First-principles data

* CuCNSe (space group P63mc, No. 186), cell parameters taken from CuCNS: HSE calculated band gap 2.54 eV
* SrPtGe2 (space group R-3m, No. 166): HISS+SOC density of states within about 0.2 eV of the Fermi energy 0.250 states/eV per atom, average electron speed at the Fermi level 8.534 10⁵ m/s